Formula, System, Theory, Total spin population on the Hf atoms [electrons], Total spin population on the O atoms [electrons], Total spin population on the W atoms [electrons]
baddeleyite-type HfO₂, "W on the Hf site (W_Hf), net charge 0, spin quantum number 1, approx. C1 local symmetry", r2SCAN on HSE06 geometries, 0.08, 0.45, 1.47